First-principles data

Q: What does r²SCAN give for the point defect Y_Si in beta-trisilicon tetranitride?
A: The Q_Bader(Y), q = -3 is 2.03 e.